When interstitial hydrogen next to a nitrogen substitutional on oxygen in monoclinic hafnium oxide [No. 14] (oxygen site having 3 hafnium neighbours, mean distance 2.08 Å, excess of spin-up over spin-down worth 0 μB at charge +2 and 1 μB at charge +1) is calculated with HISS (remark: a lower electronic state was found; one charge is never the lowest (negative U); such values missed their lab check), the vertical emission energy if radiative (electron capture at charge +2) is 0.17 eV.

When the etch step (*O)2Si(CH3)2 + H2O(g) → (*O)2Si(CH3)(OH) + CH4(g) (H2O replacing CH3) on amorphous SiO2 surface bearing 4.1 Si-CH3 groups per square nanometer (Si site, starting coordination 2 O (1.64, 1.65 Å) + 2 C (1.84, 1.85 Å), rupture of the 1.85 Å bond, lateral cell area 1.45 nm²) is calculated with r2SCAN+rVV10 (remark: one patch of a glass that a learned potential made; one site of one small amorphous model), the zero-point correction to the activation barrier (from the adsorbed state) is -0.08 eV, the zero-point correction to the transition-state energy (relative to the separated reactants) is -0.02 eV and the zero-point correction to the adsorption energy before reaction is 0.06 eV.

When the [TiOCl(H2O)4]⁺ cation in water (distorted octahedron, spin multiplicity 1) is calculated with ωB97M-V/SMD//B3LYP-D4 with no outer waters, the Wiberg bond order from Ti to Cl is 0.73, the Wiberg bond order from Ti to oxo is 2.06, the lowest Wiberg bond order from Ti to water is 0.16 and the highest Wiberg bond order from Ti to water is 0.38.

We ran rev-vdW-DF2 on the (101) surface of PtSi [Pnma] (outer planes as cut: Si/Pt2/Pt/Pt at depths of 0.0/0.2/1.7/1.8 Å, axes: 5.7 × 3.6 × 6.0 Å) (remark: not checked against measurements) and found that its surface energy (at mid-range chemical potentials) is 1.78 J/m2, its surface energy (Si-poor limit) is 1.64 J/m2 and its surface energy (Si-rich limit) is 1.93 J/m2.

We ran r2SCAN+rVV10 on the reaction B-N + HF → B-F + H-N of one molecule with one B-N bond in amorphous sp²-bonded BN (at one 1.46 Å bond picked for a low transition state, with the attacked B bonded to 3 N, and the leaving N to 3 B at angles of 95° and 139° to the bond) (remark: this method missed its lab check on reaction energies; the glass is a bond-switching model; other bonds change too) and found that its reaction energy (from the free gas and the empty glass, negative if favourable) is -2.33 eV.

When a C atom (bonded to 2 O and C, and to Si of the surface) of intact adsorbed acetic acid on bare Si(100), with buckled dimers (p(2×2)) (coverage 0.85 per nm²) is calculated with PBEsol ΔSCF on r2SCAN+rVV10 geometries (remark: not checked against measurements), the core-level C 1s binding-energy shift (relative to C bonded to 2 O and C in gaseous AcOH) is -3.43 eV.

When one Cl2 molecule in hydrogen-free silicon oxycarbide glass with 9 atomic percent carbon (simulated as Si42C10O64) is calculated with transition-state theory on r2SCAN on r2SCAN+rVV10 geometries (remark: not checked against measurements; the glass is a bond-switching model; for the intact gas, which may also react with the glass; may be too low, as a cell with no path isn't counted; uncertain by an order of magnitude or more; a real film may be far more permeable; in some cells the top is approximate, as no saddle converged), the log10 of the permeability in mol/(m s Pa) (dilute gas, 200 °C, median over 4 cells) is -29.9, the log10 of the permeability in mol/(m s Pa) (dilute gas, 400 °C, median over 4 cells) is -25.7 and the log10 of the permeability in mol/(m s Pa) (dilute gas, 900 °C, median over 4 cells) is -21.3.

We ran HSE06 on r2SCAN geometries on an O atom (bonded to 1 In and 2 Ga at 1.86 to 2.14 Å) in a-InGaZnO4 (cooling rate 270 K/ps) (melt-quench model no. 2, without defects) (remark: such values missed their lab check; a learned potential made the glass) and found that its quadrupole coupling C_Q of ¹⁷O is 5.41 MHz.